DFT results

When MgIrAl2 in Cmcm is calculated with r²SCAN, the perceptual lightness L* is 82, the a* (CIELAB colour) is 0.00, the yellowness (b*) is 12 and the CIELAB chroma is 12.

We ran r²SCAN on MnPd7Te2 in I4/mmm and found that its N(E_F) with SOC is 0.53 per eV per atom.